Relaxed structures from a DFT study of these cases:
- an O vacancy with added NH near the interface of nitrided SiO2 on the polar faces of 4H-SiC
- an O vacancy near the interface of nitrided SiO2 on the polar faces of 4H-SiC

They can include metastable forms and reference structures, such as a clean host or a free molecule. Learned potentials proposed many of the starting structures, and made any amorphous part.

A periodic cell (C83H4N14O61Si122, charge +4), relaxed in r2SCAN:
284
Lattice="11.0972 0 0 -0.4268 11.089 0 -0.4669 -0.38 26.8402" pbc="T T T"
C 7.974 0.715 0.53
C 3.249 7.26 0.632
C 0.223 7.922 0.638
C 2.009 2.07 0.71
C 6.305 6.518 0.733
C 10.111 2.952 0.785
N 4.989 1.392 0.922
C 1.192 5.053 0.858
N 8.374 8.798 0.893
N 5.391 9.59 0.865
N 2.44 10.277 0.942
N 10.53 10.985 0.902
N 7.073 3.622 0.966
N 4.168 4.286 0.975
N 9.223 5.838 1.007
Si 7.096 10.039 1.23
Si 1.561 0.354 1.35
Si 9.704 1.158 1.289
Si 6.667 1.914 1.33
Si 5.019 7.901 1.279
Si 1.988 8.613 1.332
Si 10.035 9.324 1.289
Si 3.733 2.591 1.353
Si 0.742 3.329 1.416
Si 8.755 4.14 1.415
Si 5.813 4.774 1.429
Si 2.916 5.492 1.423
Si 8.041 7.097 1.404
Si 4.129 10.79 1.353
Si -0.179 6.234 1.457
C 1.563 0.39 3.25
C 9.671 1.143 3.206
C 6.694 1.869 3.235
C 4.965 7.78 3.18
C 1.983 8.501 3.209
C 10.119 9.241 3.205
C 7.113 10.039 3.174
C 4.125 10.749 3.247
C 3.692 2.6 3.259
C 0.726 3.341 3.292
C 8.812 4.097 3.292
C 5.833 4.837 3.299
C 2.858 5.569 3.291
C -0.14 6.295 3.31
C 7.953 7.065 3.278
Si 8.814 10.51 3.836
Si 6.258 0.16 3.87
Si 3.266 0.887 3.896
Si 0.279 1.62 3.885
Si 8.385 2.367 3.881
Si 5.401 3.098 3.895
Si 2.429 3.834 3.914
Si 10.525 4.566 3.918
Si 7.534 5.332 3.916
Si 4.556 6.069 3.899
Si 1.569 6.791 3.902
Si 9.673 7.545 3.904
Si 6.682 8.318 3.854
Si 3.695 9.035 3.866
Si 0.703 9.767 3.877
C 8.817 10.491 5.749
C 6.255 0.147 5.772
C 3.267 0.883 5.795
C 0.281 1.617 5.785
C 8.392 2.359 5.78
C 5.403 3.101 5.789
C 2.423 3.844 5.803
C 10.529 4.577 5.803
C 7.535 5.33 5.799
C 4.552 6.074 5.788
C 1.566 6.803 5.794
C 9.668 7.546 5.793
C 6.668 8.292 5.76
C 3.689 9.016 5.766
C 0.71 9.749 5.777
Si 1.565 0.387 6.415
Si 9.672 1.123 6.391
Si 6.683 1.867 6.402
Si 3.7 2.608 6.423
Si 0.718 3.345 6.415
Si 8.816 4.089 6.402
Si 5.826 4.832 6.411
Si 2.851 5.57 6.421
Si -0.141 6.307 6.412
Si 7.955 7.055 6.406
Si 4.971 7.789 6.413
Si 1.992 8.52 6.423
Si 10.098 9.267 6.408
Si 7.105 10.005 6.394
Si 4.122 10.736 6.411
C 1.56 0.388 8.314
C 9.666 1.125 8.29
C 6.674 1.873 8.293
C 3.692 2.613 8.311
C 0.711 3.349 8.308
C 8.806 4.098 8.287
C 5.816 4.836 8.297
C 2.844 5.571 8.307
C -0.147 6.319 8.297
C 7.952 7.063 8.296
C 4.964 7.789 8.304
C 1.988 8.526 8.32
C 10.097 9.28 8.309
C 7.103 10.005 8.292
C 4.116 10.735 8.307
Si -0.14 -0.091 8.939
Si 7.949 0.639 8.902
Si 4.965 1.372 8.931
Si 1.995 2.108 8.944
Si 10.087 2.862 8.875
Si 7.093 3.606 8.906
Si 1.141 5.089 8.925
Si 9.242 5.83 8.908
Si 6.245 6.558 8.933
Si 0.277 8.041 8.941
Si 8.389 8.784 8.932
Si 5.396 9.501 8.944
Si 4.118 4.339 8.951
Si 3.265 7.286 8.963
Si 2.411 10.247 8.965
C 7.938 0.645 10.823
C 4.959 1.37 10.818
C 1.99 2.107 10.847
C 10.074 2.871 10.777
C 7.088 3.61 10.795
C 1.131 5.091 10.817
C 9.243 5.836 10.803
C 6.249 6.558 10.827
C 0.264 8.056 10.845
C 8.395 8.797 10.826
C 5.398 9.492 10.843
C -0.144 -0.069 10.902
C 4.12 4.338 10.856
C 3.255 7.274 10.871
C 2.402 10.246 10.874
Si 9.636 1.164 11.277
Si 8.788 4.112 11.349
Si 6.646 1.894 11.411
Si 0.7 3.354 11.357
Si -0.145 6.329 11.43
Si 7.953 7.072 11.427
Si 3.7 2.612 11.477
Si 5.827 4.844 11.47
Si 2.833 5.544 11.521
Si 4.963 7.761 11.5
Si 1.973 8.509 11.496
Si 10.086 9.285 11.496
Si 7.099 9.998 11.465
Si 4.128 10.731 11.467
Si 1.582 0.402 11.561
C 0.661 3.363 13.195
C 6.664 1.893 13.271
C 8.81 4.11 13.254
C 7.97 7.083 13.29
C 7.128 10.026 13.342
C 4.166 10.706 13.348
C 3.717 2.596 13.358
C 5.873 4.846 13.379
C -0.153 6.328 13.393
C 4.957 7.729 13.416
C 1.966 8.476 13.371
C 10.117 9.302 13.388
C 1.627 0.386 13.509
C 2.826 5.486 13.461
Si 10.524 4.589 13.607
Si 8.326 2.438 13.817
Si 7.589 5.382 13.909
Si 3.681 8.988 13.94
Si 6.279 0.161 13.956
Si 3.387 0.868 14.025
Si 5.421 3.145 13.999
Si 2.33 3.702 14.016
Si 9.639 7.602 13.961
Si 6.673 8.28 13.985
C 9.79 1.154 14.087
Si 4.545 5.979 14.082
Si 1.582 6.734 14.093
Si 0.723 9.717 14.101
Si 8.813 10.427 14.078
Si 0.514 1.765 14.187
N 8.913 1.775 15.249
C 1.46 2.806 15.52
O 7.987 5.384 15.497
H 6.691 8.254 15.462
O 3.752 0.949 15.629
O 3.471 8.969 15.554
N 6.387 0.425 15.681
N 5.457 3.111 15.746
O 4.577 5.673 15.707
N 9.513 7.704 15.662
O 8.475 10.339 15.7
N 1.661 6.786 15.845
N 0.71 9.396 15.832
H 0.695 3.472 15.94
Si 8.035 0.562 16.195
Si 5.154 1.47 16.319
H 2.001 2.345 16.339
Si 2.131 8.436 16.308
Si 9.057 6.216 16.401
O 10.469 5.336 16.522
Si 10.453 8.718 16.728
Si 5.057 4.498 16.758
Si 0.659 6.193 17.159
O 7.998 0.909 17.737
O 6.175 5.167 17.717
O 0.007 7.583 17.699
O 3.951 3.909 17.816
O 8.367 6.586 17.772
O 2.573 8.405 17.823
O 5.002 1.534 17.924
O 9.763 9.604 17.882
Si 6.966 6.32 18.535
O 1.179 5.598 18.586
O 6.128 7.702 18.615
O 0.391 0.55 18.769
Si 4.05 2.581 18.769
O 2.587 1.932 18.942
Si 10.066 10.438 19.234
Si 7.689 0.417 19.262
O 6.116 10.347 19.268
Si 2.544 8.812 19.377
O 2.184 10.382 19.448
Si 1.797 0.689 19.572
Si 5.644 8.832 19.681
O 9.082 -0.171 19.787
O 4.055 8.696 19.913
O 7.468 5.818 19.974
Si 0.725 6.337 20.017
O 7.439 1.759 20.118
O 10.187 6.205 20.126
O 1.497 7.784 20.084
O 4.653 2.842 20.229
O -0.344 9.772 20.575
Si 8.85 5.517 20.772
O 8.969 3.893 20.874
O 6.313 8.45 21.095
O 1.436 0.849 21.157
Si 7.953 2.714 21.34
O 1.237 5.603 21.378
Si 5.16 2.628 21.747
Si 0.235 10.66 21.828
O 6.583 3.382 21.918
O 5.436 1.072 22.132
O 8.624 6.134 22.245
O 7.618 10.439 22.151
O 8.682 1.84 22.498
Si 6.63 9.212 22.466
O 10.558 0.038 22.779
O 4.027 3.132 22.774
O 1.284 9.891 22.802
Si 9.003 0.331 22.988
Si 1.335 5.761 22.971
O 5.31 9.794 23.195
O 2.387 6.913 23.418
O 7.339 8.177 23.446
Si 5.285 0.222 23.496
Si 7.758 6.636 23.486
O 1.86 4.374 23.581
O 6.433 5.716 23.686
O -0.046 6.138 23.728
O 3.734 0.209 23.885
Si 3.217 3.657 24.05
Si 2.039 10.359 24.156
O 8.654 0.026 24.568
Si 3.002 7.543 24.75
O 6.144 0.847 24.751
O 4.22 4.683 24.818
Si 5.316 5.861 24.82
O 8.67 6.588 24.818
O 4.593 7.317 24.757
Si 10.145 6.049 25.047
O 2.547 9.051 24.96
O 1.51 0.132 25.134
O 2.671 2.535 25.09
O -0.051 2.178 25.203
O 8.255 2.387 25.341
Si 7.602 0.873 25.466
O 9.981 4.49 25.468
Si 1.427 1.66 25.657
Si 9.726 2.92 25.792
O 2.517 6.693 26.117
O -0.253 7.181 26.109
O 6.145 5.894 26.224
H 0.773 4.666 26.608

A periodic cell (C83H4N14O61Si122, charge +1, net moment 1 μB), relaxed in r2SCAN:
284
Lattice="11.0972 0 0 -0.4268 11.089 0 -0.4669 -0.38 26.8402" pbc="T T T"
C 7.986 0.705 0.548
C 2.027 2.063 0.716
C 3.287 7.291 0.693
C 0.21 7.951 0.683
C 10.13 2.942 0.798
C 6.342 6.519 0.755
N 5.005 1.384 0.926
C 1.216 5.061 0.867
N 8.375 8.791 0.889
N 5.405 9.572 0.868
N 2.449 10.255 0.945
N 10.544 10.976 0.901
N 7.095 3.613 0.974
N 4.193 4.289 0.977
N 9.251 5.828 1.008
Si 9.729 1.14 1.308
Si 6.681 1.908 1.349
Si 5.027 7.857 1.275
Si 1.994 8.556 1.327
Si 10.047 9.293 1.291
Si 7.104 10.013 1.252
Si 1.576 0.33 1.36
Si 3.756 2.594 1.361
Si 0.764 3.336 1.425
Si 8.778 4.14 1.428
Si 5.842 4.782 1.435
Si 2.944 5.519 1.426
Si 8.049 7.081 1.401
Si 4.138 10.764 1.359
Si -0.158 6.254 1.464
C 9.683 1.141 3.217
C 6.708 1.864 3.245
C 4.992 7.779 3.196
C 1.991 8.504 3.229
C 10.126 9.246 3.212
C 7.128 10.035 3.185
C 4.14 10.741 3.25
C 1.577 0.386 3.254
C 3.71 2.598 3.262
C 0.745 3.34 3.296
C 8.831 4.094 3.3
C 5.854 4.834 3.306
C 2.881 5.569 3.297
C -0.12 6.293 3.319
C 7.98 7.063 3.28
Si 8.837 10.495 3.842
Si 6.275 0.147 3.872
Si 3.285 0.877 3.89
Si 0.299 1.612 3.885
Si 8.406 2.36 3.886
Si 5.423 3.095 3.898
Si 2.452 3.835 3.913
Si 10.546 4.567 3.92
Si 7.556 5.334 3.917
Si 4.581 6.07 3.901
Si 1.59 6.794 3.903
Si 9.69 7.545 3.901
Si 6.697 8.305 3.853
Si 3.709 9.013 3.856
Si 0.722 9.747 3.871
C 6.273 0.146 5.777
C 3.287 0.883 5.792
C 0.298 1.618 5.785
C 8.409 2.36 5.785
C 5.425 3.1 5.794
C 2.444 3.843 5.804
C 10.548 4.578 5.807
C 7.556 5.332 5.804
C 4.574 6.073 5.794
C 1.586 6.801 5.798
C 9.688 7.546 5.794
C 6.692 8.293 5.766
C 3.71 9.013 5.768
C 0.727 9.75 5.778
C 8.835 10.492 5.755
Si 1.581 0.386 6.403
Si 9.688 1.123 6.392
Si 6.703 1.866 6.405
Si 3.719 2.608 6.415
Si 0.734 3.345 6.409
Si 8.832 4.09 6.402
Si 5.846 4.833 6.409
Si 2.87 5.573 6.413
Si -0.126 6.313 6.405
Si 7.975 7.061 6.403
Si 4.991 7.794 6.407
Si 2.009 8.524 6.411
Si 10.116 9.271 6.4
Si 7.126 10.01 6.396
Si 4.14 10.738 6.402
C 1.584 0.388 8.3
C 9.69 1.124 8.284
C 6.702 1.87 8.301
C 3.718 2.612 8.309
C 0.732 3.351 8.303
C 8.827 4.097 8.288
C 5.839 4.835 8.302
C 2.867 5.572 8.304
C -0.129 6.32 8.294
C 7.974 7.062 8.3
C 4.987 7.79 8.306
C 2.008 8.526 8.316
C 10.116 9.278 8.3
C 7.125 10.01 8.298
C 4.139 10.737 8.305
Si -0.12 -0.089 8.932
Si 7.987 0.644 8.929
Si 4.993 1.374 8.929
Si 2.015 2.107 8.923
Si 10.104 2.853 8.882
Si 7.116 3.603 8.908
Si 4.138 4.339 8.943
Si 1.159 5.095 8.906
Si 9.259 5.827 8.903
Si 6.265 6.56 8.929
Si 0.293 8.046 8.926
Si 8.409 8.789 8.925
Si 5.42 9.506 8.936
Si 2.433 10.249 8.945
Si 3.285 7.289 8.952
C -0.11 -0.076 10.846
C 7.994 0.653 10.839
C 4.989 1.373 10.825
C 2.012 2.11 10.827
C 10.095 2.862 10.759
C 7.108 3.609 10.803
C 1.153 5.107 10.797
C 9.259 5.832 10.806
C 6.266 6.558 10.83
C 0.283 8.058 10.838
C 8.413 8.8 10.823
C 5.418 9.494 10.842
C 4.137 4.34 10.856
C 3.275 7.276 10.87
C 2.431 10.242 10.858
Si 0.709 3.366 11.3
Si 6.694 1.883 11.43
Si 8.817 4.093 11.353
Si -0.131 6.336 11.412
Si 7.973 7.076 11.418
Si 1.595 0.39 11.507
Si 9.714 1.16 11.454
Si 3.717 2.61 11.463
Si 5.848 4.84 11.466
Si 2.847 5.546 11.509
Si 4.983 7.764 11.492
Si 1.991 8.512 11.481
Si 10.11 9.305 11.467
Si 7.121 10.015 11.452
Si 4.148 10.733 11.455
C 0.671 3.402 13.13
C 6.692 1.9 13.299
C 8.813 4.101 13.269
C 7.976 7.09 13.285
C 7.121 10.027 13.342
C 4.161 10.71 13.344
C 9.763 1.184 13.382
C 3.718 2.599 13.353
C 5.88 4.846 13.384
C -0.153 6.351 13.394
C 4.964 7.732 13.42
C 1.97 8.485 13.367
C 10.109 9.34 13.377
C 1.624 0.393 13.465
C 2.825 5.487 13.465
Si 10.518 4.604 13.563
Si 6.276 0.173 13.949
Si 8.408 2.385 13.913
Si 7.604 5.379 13.899
Si 9.634 7.642 13.946
Si 3.687 8.992 13.932
Si 3.369 0.872 13.998
Si 0.429 1.762 14.004
Si 5.437 3.133 13.988
Si 2.308 3.687 13.992
Si 6.686 8.29 13.975
Si 8.808 10.565 13.961
Si 4.548 5.977 14.075
Si 1.579 6.742 14.082
Si 0.72 9.736 14.069
C 1.332 2.747 15.449
O 7.958 5.44 15.5
H 6.711 8.273 15.455
O 3.693 0.945 15.618
N 8.535 2.233 15.617
O 3.48 8.962 15.553
O 8.593 10.714 15.602
N 6.339 0.411 15.69
N 5.415 3.1 15.749
O 4.564 5.673 15.71
N 9.494 7.766 15.657
N 1.644 6.801 15.848
N 0.722 9.422 15.817
H 0.587 3.44 15.862
Si 7.959 0.724 16.235
Si 5.096 1.455 16.301
H 1.825 2.241 16.273
Si 2.13 8.449 16.295
Si 9.02 6.277 16.396
O 10.423 5.396 16.56
Si 5.035 4.488 16.747
Si -0.636 8.762 16.704
Si 0.629 6.233 17.158
O 6.154 5.158 17.711
O 0.001 7.636 17.7
O 7.9 0.781 17.811
O 3.937 3.91 17.83
O 8.305 6.667 17.758
O 2.567 8.425 17.82
O 9.754 9.655 17.848
O 4.937 1.509 17.912
Si 6.933 6.313 18.532
O 1.153 5.625 18.585
O 6.055 7.667 18.685
O 0.334 0.589 18.809
Si 4.023 2.572 18.767
O 2.546 1.952 18.967
Si 10.036 10.44 19.236
Si 7.638 0.347 19.334
Si 2.493 8.82 19.374
O 6.044 10.306 19.394
O 2.14 10.396 19.431
Si 1.756 0.705 19.588
O 9.041 -0.252 19.826
Si 5.575 8.785 19.764
O 7.46 5.766 19.945
Si 0.694 6.339 20.024
O 3.981 8.679 19.967
O 10.156 6.182 20.119
O 1.441 7.799 20.076
O 7.431 1.716 20.161
O 4.65 2.802 20.224
O -0.346 9.773 20.565
Si 8.824 5.494 20.777
O 8.95 3.87 20.906
O 1.413 0.848 21.177
O 6.238 8.386 21.175
Si 7.934 2.688 21.372
O 1.212 5.623 21.386
Si 5.139 2.604 21.754
Si 0.219 10.647 21.84
O 6.561 3.367 21.924
O 5.439 1.057 22.154
O 8.58 6.147 22.224
O 7.587 10.4 22.169
O 8.66 1.806 22.521
Si 6.601 9.177 22.524
O 10.525 0.001 22.777
O 3.988 3.11 22.752
O 1.278 9.888 22.803
Si 8.973 0.293 23.013
Si 1.303 5.767 22.994
O 5.297 9.789 23.247
O 2.352 6.913 23.438
Si 5.28 0.222 23.533
Si 7.735 6.6 23.505
O 7.335 8.153 23.49
O 1.839 4.362 23.556
O 6.406 5.688 23.668
O -0.092 6.116 23.724
O 3.721 0.22 23.877
Si 3.192 3.649 24.042
Si 2.043 10.347 24.166
O 8.626 -0.014 24.582
O 4.594 7.304 24.692
O 6.145 0.851 24.773
O 4.209 4.664 24.786
Si 5.303 5.849 24.829
O 8.644 6.516 24.818
Si 2.997 7.513 24.786
O 2.581 9.048 24.939
O 1.508 0.119 25.131
O 2.655 2.521 25.071
Si 10.138 6.042 25.09
O -0.053 2.145 25.207
O 8.274 2.356 25.346
Si 7.604 0.855 25.51
O 9.995 4.46 25.461
Si 1.426 1.644 25.678
Si 9.738 2.903 25.815
O 2.53 6.691 26.118
O -0.28 7.14 26.115
O 6.137 5.859 26.209
H 0.794 4.686 26.617

A periodic cell (C83H4N14O61Si122, charge +3, net moment 1 μB), relaxed in r2SCAN:
284
Lattice="11.0972 0 0 -0.4268 11.089 0 -0.4669 -0.38 26.8402" pbc="T T T"
C 7.993 0.708 0.539
C 2.031 2.063 0.715
C 6.331 6.515 0.745
C 3.277 7.262 0.651
C 0.237 7.925 0.654
C 10.133 2.944 0.793
N 5.011 1.386 0.926
C 1.216 5.05 0.864
N 8.392 8.792 0.894
N 5.412 9.58 0.868
N 2.46 10.265 0.944
N 10.552 10.977 0.904
N 7.098 3.616 0.972
N 4.194 4.283 0.977
N 9.249 5.831 1.008
Si 7.116 10.026 1.243
Si 9.729 1.147 1.301
Si 6.688 1.909 1.343
Si 5.04 7.886 1.286
Si 2.007 8.594 1.337
Si 10.056 9.309 1.293
Si 1.582 0.343 1.359
Si 3.758 2.588 1.36
Si 0.765 3.326 1.425
Si 8.779 4.136 1.425
Si 5.84 4.773 1.438
Si 2.942 5.493 1.429
Si 8.06 7.088 1.407
Si 4.15 10.779 1.36
Si -0.155 6.234 1.464
C 9.691 1.139 3.213
C 6.715 1.865 3.242
C 4.99 7.777 3.19
C 2.004 8.499 3.219
C 10.138 9.238 3.21
C 7.135 10.034 3.18
C 4.147 10.744 3.25
C 1.585 0.386 3.253
C 3.715 2.597 3.262
C 0.749 3.337 3.298
C 8.836 4.093 3.299
C 5.857 4.833 3.306
C 2.883 5.566 3.296
C -0.115 6.29 3.316
C 7.98 7.06 3.28
Si 8.841 10.5 3.84
Si 6.282 0.151 3.872
Si 3.292 0.88 3.894
Si 0.303 1.613 3.888
Si 8.411 2.36 3.886
Si 5.425 3.093 3.899
Si 2.455 3.83 3.917
Si 10.55 4.562 3.923
Si 7.56 5.328 3.92
Si 4.582 6.065 3.903
Si 1.595 6.788 3.904
Si 9.697 7.539 3.903
Si 6.706 8.308 3.853
Si 3.719 9.024 3.864
Si 0.728 9.756 3.874
C 6.278 0.145 5.776
C 3.292 0.883 5.793
C 0.304 1.616 5.787
C 8.415 2.357 5.786
C 5.426 3.1 5.795
C 2.447 3.841 5.809
C 10.554 4.574 5.81
C 7.562 5.326 5.806
C 4.576 6.07 5.796
C 1.59 6.801 5.8
C 9.694 7.54 5.794
C 6.695 8.288 5.761
C 3.714 9.015 5.769
C 0.733 9.749 5.776
C 8.841 10.49 5.753
Si 1.589 0.388 6.405
Si 9.694 1.123 6.396
Si 6.706 1.868 6.402
Si 3.722 2.606 6.42
Si 0.739 3.342 6.414
Si 8.84 4.085 6.409
Si 5.852 4.83 6.41
Si 2.871 5.57 6.418
Si -0.119 6.306 6.411
Si 7.98 7.054 6.403
Si 4.996 7.792 6.404
Si 2.013 8.525 6.413
Si 10.12 9.265 6.398
Si 7.129 10.005 6.389
Si 4.144 10.74 6.405
C 1.59 0.392 8.304
C 9.695 1.124 8.293
C 6.701 1.874 8.295
C 3.718 2.61 8.323
C 0.738 3.346 8.312
C 8.839 4.091 8.299
C 5.848 4.833 8.303
C 2.866 5.571 8.318
C -0.122 6.311 8.306
C 7.98 7.057 8.299
C 4.992 7.79 8.3
C 2.01 8.532 8.317
C 10.121 9.27 8.293
C 7.125 10.003 8.285
C 4.139 10.74 8.311
Si -0.11 -0.101 8.923
Si 7.977 0.637 8.907
Si 5 1.375 8.929
Si 2.012 2.107 8.937
Si 10.12 2.854 8.9
Si 7.128 3.601 8.914
Si 4.149 4.34 8.935
Si 1.157 5.079 8.923
Si 9.264 5.823 8.912
Si 6.271 6.561 8.925
Si 3.289 7.3 8.937
Si 0.298 8.039 8.927
Si 8.412 8.785 8.918
Si 5.418 9.507 8.931
Si 2.432 10.256 8.956
C -0.101 -0.096 10.822
C 7.97 0.641 10.793
C 5.003 1.375 10.839
C 10.12 2.855 10.801
C 7.13 3.609 10.815
C 1.153 5.08 10.846
C 9.266 5.826 10.818
C 6.27 6.563 10.827
C 3.28 7.302 10.85
C 0.289 8.044 10.838
C 8.411 8.796 10.816
C 5.405 9.499 10.836
C 2.014 2.108 10.87
C 4.151 4.344 10.851
C 2.422 10.258 10.882
Si 9.688 1.111 11.383
Si 6.715 1.885 11.437
Si 3.738 2.608 11.432
Si 0.72 3.34 11.39
Si 8.84 4.091 11.383
Si 2.869 5.583 11.437
Si -0.132 6.33 11.431
Si 7.978 7.075 11.418
Si 7.109 10.011 11.431
Si 1.571 0.391 11.545
Si 5.869 4.846 11.462
Si 4.989 7.774 11.485
Si 1.986 8.523 11.483
Si 10.114 9.291 11.455
Si 4.143 10.739 11.472
C 9.672 1.108 13.208
C 6.715 1.908 13.321
C 8.856 4.083 13.307
C 7.981 7.083 13.285
C 7.088 10.014 13.315
C 3.751 2.615 13.372
C 0.718 3.349 13.411
C 5.903 4.857 13.377
C 2.866 5.568 13.397
C -0.14 6.35 13.402
C 4.966 7.75 13.413
C 1.971 8.501 13.367
C 10.11 9.321 13.36
C 4.141 10.742 13.369
C 1.563 0.418 13.564
Si 2.459 3.833 13.646
Si 10.534 4.624 13.691
Si 8.452 2.334 13.902
Si 7.628 5.373 13.907
Si 9.633 7.638 13.95
Si 3.686 9.01 13.94
Si 8.776 10.515 13.908
Si 6.28 0.183 13.958
Si 5.493 3.157 14.01
Si 6.685 8.29 13.971
Si 3.333 0.89 14.052
Si 0.14 1.626 14.059
Si 4.596 6.008 14.066
Si 1.577 6.776 14.077
Si 0.705 9.728 14.093
O 7.963 5.43 15.508
H 6.708 8.277 15.45
O 3.713 1.024 15.649
N 8.834 2.095 15.579
O 3.478 8.98 15.558
O 8.581 10.582 15.554
N 6.402 0.473 15.685
O 4.559 5.684 15.689
N 9.493 7.749 15.656
C 10.338 2.054 15.768
N 5.452 3.138 15.752
N 1.669 6.79 15.832
N 0.716 9.4 15.827
H 10.668 3.04 16.11
Si 8.049 0.682 16.217
Si 5.15 1.501 16.319
Si 2.136 8.445 16.303
Si 9.037 6.26 16.396
O 10.457 5.372 16.491
H 10.607 1.367 16.574
Si 10.451 8.745 16.712
Si 5.045 4.516 16.752
Si 0.649 6.215 17.144
O 6.156 5.191 17.711
O -0.002 7.603 17.685
O 8.007 0.745 17.793
O 3.938 3.918 17.812
O 8.36 6.614 17.779
O 2.571 8.401 17.82
O 4.999 1.547 17.925
O 9.757 9.637 17.861
Si 6.964 6.32 18.544
O 1.158 5.603 18.569
O 6.119 7.695 18.66
O 0.369 0.557 18.796
Si 4.041 2.587 18.769
O 2.578 1.934 18.952
Si 10.062 10.42 19.249
Si 7.687 0.349 19.323
Si 2.526 8.805 19.376
O 6.08 10.321 19.372
O 2.176 10.38 19.434
Si 1.791 0.687 19.581
Si 5.617 8.798 19.744
O 9.079 -0.248 19.852
O 4.024 8.665 19.941
O 7.471 5.778 19.964
Si 0.713 6.326 20.016
O 7.466 1.728 20.13
O 10.177 6.184 20.122
O 1.475 7.777 20.071
O 4.655 2.838 20.226
O -0.312 9.75 20.568
Si 8.845 5.499 20.782
O 8.974 3.877 20.9
O 1.436 0.836 21.167
O 6.275 8.396 21.156
Si 7.961 2.688 21.356
O 1.236 5.602 21.376
Si 5.16 2.613 21.748
Si 0.244 10.638 21.836
O 6.588 3.36 21.916
O 5.438 1.057 22.134
O 8.612 6.149 22.237
O 7.596 10.41 22.177
O 8.69 1.808 22.508
Si 6.613 9.183 22.512
O 10.549 -0.009 22.772
O 4.025 3.12 22.767
O 1.301 9.882 22.807
Si 8.999 0.298 23.005
Si 1.334 5.757 22.977
O 5.295 9.784 23.226
O 2.38 6.911 23.424
Si 5.29 0.221 23.513
Si 7.759 6.616 23.505
O 7.333 8.158 23.491
O 1.866 4.365 23.567
O 6.44 5.688 23.687
O -0.053 6.123 23.724
O 3.737 0.219 23.89
Si 3.219 3.647 24.049
Si 2.054 10.352 24.166
O 8.661 0.003 24.583
O 4.606 7.301 24.723
O 6.163 0.847 24.753
O 4.226 4.669 24.81
Si 5.324 5.845 24.828
O 8.679 6.556 24.823
Si 3.015 7.528 24.758
O 2.577 9.046 24.955
O 1.518 0.121 25.136
O 2.674 2.524 25.082
Si 10.161 6.039 25.067
O -0.04 2.158 25.205
O 8.277 2.371 25.343
Si 7.618 0.862 25.488
O 10.005 4.472 25.467
Si 1.437 1.648 25.67
Si 9.745 2.907 25.806
O 2.544 6.689 26.121
O -0.24 7.162 26.111
O 6.152 5.877 26.222
H 0.797 4.666 26.614
